Calculated properties

Formula & Space group & System & Theory & Remark & Magnetization M [μB/atom] \\
\hline
Fe$_3$Al$_2$ & Fdd2 & -2.4% biaxial strain in the (010) plane & r2SCAN & - & 1.36 \\
NiCo$_6$Al & P4/mmm & - & LDA & - & 1.06 \\
RuAlCo & Pmm2 & - & LDA (VWN) & not the ground state & 0.20 \\
CoAl$_2$SO$_8$ & Cmmm & - & PBEsol & - & 0.08 \\
Bi$_2$RuFeO$_6$ & P4/mmm & - & PBEsol & - & 0.54 \\
Fe$_3$GaCd$_2$ & P4/mmm & - & TASK & - & 1.38 \\
Cr$_2$Co$_3$Ir$_3$ & Fmmm & +2.25% uniaxial strain along [100], other dimensions held & r2SCAN & doubtful & 0.05 \\
Sc$_2$Co$_3$Al & P6$_3$/mmc & on the lattice of Sc2Co3In & r2SCAN & - & 0.65 \\
TiReS4 & P-3m1 & - & r²SCAN+D3(BJ) & - & 0.08 \\
Co$_3$Zn$_2$B$_2$ & Cmmm & spins ferromagnetic & HISS & doubtful: the cell isn't fully relaxed & 0.54 \\
CrRuFe$_2$P$_4$ & Pm & - & r²SCAN+SOC & - & 0.28 \\
CsErCdTe3 & Cmcm & - & PBEsol & - & 0.45 \\
ScMnPd$_2$ & P4/mmm & - & PBEsol+SOC & - & 0.96 \\
CrPt$_2$Cd & P4/mmm & +2.4% uniaxial strain along [110], other dimensions held & r2SCAN & - & 0.00 \\
Fe2Ni9Pb & P4/mmm & on the lattice of Fe2Ni9Ge & HSE06 & - & 1.09 \\
CsFe$_2$As$_2$ & I4/mmm & - & optB88-vdW & - & 0.29 \\